Computed values

With HISS, we obtain for a (0 0 1) slab of MoSn2O6 (space group P4_2/mnm, tetragonal) (14.6 Å thin film) a magnetic moment per atom of 0.1 μB/atom. With hybrid DFT (HSE06), we obtain for a (11-20) film of SrIrNiZn (about 8 Å thick, with Co for the outermost Ir) a magnetic moment per atom of 0.4 μB/atom. With DFT-PBEsol, we obtain for CoAu5In2 (space group Pm) a magnetic moment per atom of 0.2 μB/atom. Calculations on MnFe4Ge3 (space group Im-3m, cubic) with DFT (r2SCAN) yield a magnetic moment per atom of 1.4 μB/atom.